Simulation summary

According to EV93, Cs2Ag2HfSe2S2 (C2) has an orientationally averaged effective hole mass (harmonic average) of 0.951 m_e.

At the MACE-MPA-0 (machine-learned potential) level, SrNiSn2Ge (I4mm) shows a bulk elastic modulus of 58 GPa.